Calculated properties

Compound; Symmetry; System; Theory; Remark; Substitutional energy [eV]
Ba2Mg17; R-3m; substitutional potassium on the barium site (K_Ba), on 1 of 4 sublattice sites; AM05; doubtful: it includes the strain energy of another functional's geometry; 1.45